First-principles data

We ran DFT-r2SCAN on a Ga atom (bonded to 4 O; 2.34 Å from the defect) at interstitial H (charge +1; as a hydroxyl; nearest metals Ga at 2.3 Å, In at 2.5 Å, Ga at 2.5 Å, Zn at 2.6 Å and Ga at 2.7 Å) in amorphous InGaZnO4 (cooled at 270 K/ps) (remark: such values missed their lab check; a learned potential made the glass) and found that its quadrupole interaction constant C_Q of the ⁷¹Ga nucleus is 15.9 MHz and its asymmetry parameter of the nuclear quadrupole interaction is 0.17.